At the DFT (r2SCAN) level, an In atom (bonded to 5 O; 3.74 Å from the defect) at an O vacancy holding one H (charge +1; as H on metal; the missing O was bonded to 3 Ga; nearest metals Ga at 1.6 Å, Ga at 2.1 Å, Ga at 2.7 Å, Ga at 2.8 Å and In at 3.3 Å) in amorphous InGaZnO4 (cooled at 3 K/ps) (remark: such values missed their lab check, which had only other elements; a learned potential made the glass; includes a lasting rearrangement of the glass) shows a ¹¹⁵In NQCC (C_Q) of -242 MHz and a quadrupolar asymmetry of 0.32.